| Crystal | Case | Method | Remark | Isotropic HFCC for lanthanum-139 [MHz] | ¹³⁹La dipolar hyperfine term A_dip (A∥ = A_iso + 2A_dip) [MHz] |
|---|---|---|---|---|---|
| A-type lanthanum oxide | Al–O complex (Al_{La}–O_{i}), charge +1, spin 1/2, about C1 symmetry, nucleus: La with 7 O at 2.34 to 2.82 Å, 5.02 Å from the atom with the most spin | DD-PBE0 on HSE06 geometries | the isotropic part lacks core polarization | 10.4 | 1.70 |